Calculated properties

Formula; Space group; Case; Theory; Remark; Thermopower at 900 K for a doping level of 1e+18 cm⁻³ [μV/K]; Thermopower at 900 K for a doping level of 1e+19 cm⁻³ [μV/K]; Thermopower at 900 K for a doping level of 1e+20 cm⁻³ [μV/K]; Thermopower at 900 K for a doping level of 1e+21 cm⁻³ [μV/K]
PbReO4Cl; Pmn2_1; CB electrons; HSE06 + SOC; -; -775; -576; -378; -179
BaYAgS3; Cmcm; holes; HSE06 + SOC; -; 701; 504; 311; 142
pyrite-type zinc disulfide; -; holes; HSE06 + SOC; -; 689; 490; 295; 120
hexagonal tungsten carbide; -; CB electrons; r²SCAN + SOC; The undoped crystal's own electrons and holes change the coefficient by 10 μV/K or more up to 10²¹ per cm³ at 300 K, up to 10²¹ at 600 K and up to 10²¹ at 900 K, and the second set's often at heavier doping and lower temperature too. Those values, of which some even have their sign reversed, hang on the overlap, and on giving electrons and holes the same relaxation time. r2SCAN can close a real gap. HSE06 gives these bands no gap; 30; 30; 29; 20